{"formula": "trigonal tellurium(0001) slab", "case": "thickness t = 9.9 Å", "xc": "MACE-MPA-0 (machine-learned potential)", "remark": "doubtful", "surface energy [J/m2]": 0.26}
{"formula": "β-silicon nitride(0001) slab", "sg": "P6_3/m, hexagonal", "case": "thickness t = 4.4 Å", "xc": "PBE+D3(BJ)", "electron affinity [eV]": 4.60, "experimental value": "Si3N4 (amorphous): electron affinity = 2.1 eV"}